Simulation summary

Compound & Symmetry & Case & Theory & Remark & Result \\
\hline
Mg$_{8}$Bi & I4/mmm, no. 139 & neutral vacant Bi site, 72-atom supercell & SCAN & - & density of states within about 0.4 eV of the Fermi level 0.394 states/eV per atom \\
IrRh$_{2}$NiAl$_{4}$ & R-3m, no. 166 & - & hybrid DFT (HSE06) & - & density of states within about 0.4 eV of the Fermi level 0.386 states/eV per atom \\
Sc$_{2}$IrCrO$_{8}$ & Cmmm, no. 65 & neutral vacant O site (next to 1 Cr and 2 Sc), 24-atom supercell & PBEsol+U & doubtful & density of states within about 0.4 eV of the Fermi level 0.442 states/eV per atom; spin polarisation near the Fermi level 7.84 %; net spin moment of the cell 1.859 μB; largest spin moment on one atom 2.223 μB \\
TaV$_{2}$Pt & Ama2, no. 40 & - & AM05 & - & density of states within about 0.4 eV of the Fermi level 1.193 states/eV per atom \\
Ca2RhN2 & I4/mmm & neutral Ca vacancy, 25-atom cell & r2SCAN+SOC & - & density of states within about 0.4 eV of the Fermi level 0.630 states/eV per atom \\
Al$_{2}$TeS & P4/mmm, no. 123 & - & DFT (PBEsol) & - & density of states within about 0.4 eV of the Fermi level 0.352 states/eV per atom; energy of mixing from AlTe and AlS in the Fm-3m structure 108.8 meV/atom \\
NbMoSe$_{4}$ & R3m, no. 160 & neutral interstitial Nb, 24-atom supercell & HSE06+D3(BJ) & - & density of states within about 0.4 eV of the Fermi level 0.287 states/eV per atom \\
VIr8 & I4/mmm & - & DFT (r2SCAN) & - & density of states within about 0.4 eV of the Fermi level 0.864 states/eV per atom \\